Calculated properties

Task: estimate the transition-state theory on optB88-vdW//r2SCAN+rVV10 (no better than guessing on published processes) result for the initial uptake of isopropoxodimethylaluminium after the inhibitor acetylacetone (enol) (100 Pa; a layer with a one-molecule gap in each cell wherever it stays) on bare Cu(111) surface relative to amorphous SiO₂ with 4.1 OH nm⁻² (p_precursor = 10 Pa) (remark: r2SCAN+rVV10 missed its lab check on sticking probabilities; first steps on ideal surfaces, not a film's selectivity; one patch of a glass that a learned potential made; the limits are for a further step that takes 1 s or no time; the reference surface relaxed to a lower form; the slab has a lower form; this approach missed its lab check on selectivity; uptake on Cu(111) is rough; uptake on SiO2 may be too high).
Answer: lower limit of log10 of the uptake-rate ratio Cu(111)/SiO₂ at 350 °C -1.3 and upper limit of log10 of the uptake rate on Cu(111) over that on SiO₂ at 350 °C -0.2